Simulation summary

formula	system	method	remark	C_Q (e²qQ/h) of ⁷¹Ga [MHz]
amorphous InGaZnO4 of low density (4.75 g/cm³)	Ga atom (bonded to 4 O at 1.82 to 1.85 Å), defect-free, quenched sample 2	LAK on r2SCAN geometries	such values missed their lab check; a learned potential made the glass	10.7